According to PBEsol, a neutral Ge vacancy (site 4 of 11) in Ge11Si in P3m1 (36-atom cell, Ge-rich) has a formation enthalpy of 2.13 eV.
At the PET-MAD-S 1.6 (machine-learned potential) level, the (100) surface of SnSi3 in Pmma (6.0 Å film, hydrogen-capped) shows an E_surf with the bulk solid and H2 molecules as reference states of 0.259 J/m².
At the PBE+D3(BJ) level, a 2D form of skippenite (Bi2Se2Te) in R-3m (2 layers) shows an IP of 5.50 eV.
At the MS2 level, SnGe2O6 in C2 (remark: doubtful: it includes the strain energy of another functional's geometry) shows an E_f of -1.55 eV per atom.
According to r2SCAN, the (110) surface of TaVRu2 in P4/mmm (4.1 Å film) has a WF of 4.52 eV.
According to r2SCAN, a neutral S vacancy (site 1 of 2) in In3GaS6 in R3 (30-atom cell) has a calculated largest spacing between adjacent energy levels near the Fermi level of 1.178 eV and a calculated HOMO-LUMO energy gap ΔE_HL of 1.178 eV.
At the LDA level, bismuth-I(10-11) surface (11.3 Å film) (remark: doubtful) shows a WF of 4.57 eV. Experiment gives Bi (A7, R-3m) a work function of 4.28 eV (thermionic).
At the LDA level, Al2 Ga2 N1 P3 in I-42m shows a reciprocal of the direction-averaged inverse hole effective mass of 0.556 m₀ and a ΔE_mix vs. P-4m2 GaAlP2 and P-4m2 GaAlN2 of 125.9 meV per atom.
At the PBEsol level, Ga1 Pt1 in P2_13 shows a density of states within about 0.2 eV of the Fermi energy of 0.233 states/eV per atom.
According to PBE, Cu3 Pt1 in Pm-3m has a cell parameter a of 3.735 angstrom, a calculated density of 12.29 g/cm3, a mean NN distance of 2.641 angstrom and a shortest interatomic distance d_min of 2.641 angstrom. In experiments on it, a = 3.717 Å (cubic).
At the PBE level, L11 PtCu in R-3m shows a cell parameter a of 2.730 angstrom, a unit-cell parameter c of 12.95 angstrom, a calculated density of 15.41 g/cm3, a mean NN distance of 2.673 angstrom and a shortest interatomic distance d_min of 2.673 angstrom. Experimentally, it has a = 2.7, c = 12.9 Å (L1_1 (rhombohedral, ordered)). Experimentally, PtCu (rhombohedral mineral, R-3m) has a density of 15.63 g/cm³ (calculated from X-ray cell).
According to PBE+D3(BJ), a 2D form of S3 Se1 Sn1 V1 in Cm (2 layers) (remark: doubtful) has a WF of 5.61 eV.
According to LDA, ScAlN2 in P4/mmm has a highest phonon frequency at q = 0 for the cell used in the calculation of 654.1 cm-1 and a ΔE_mix vs. Fm-3m ScN and Fm-3m AlN of 189.0 meV per atom.
According to PBEsol, a neutral O vacancy (next to 2 Al and 1 Si) in Ga2Al2SiO8 in C2/m (26-atom cell) has a calculated largest spacing between adjacent energy levels near the Fermi level of 1.623 eV and a calculated HOMO-LUMO energy gap ΔE_HL of 1.623 eV.
At the PBE level, a neutral gallium vacancy (VGa) in 2H-silver gallium oxide (32-atom cell, from the pure elements) shows a formation enthalpy of 7.83 eV.
At the r2SCAN+rVV10 level, Cu1 Ni1 Ti1 Zn1 in P4mm shows a density of states within about 0.2 eV of the Fermi energy of 0.631 states/eV per atom and an average band velocity magnitude at E_F of 3.497 10⁵ m/s.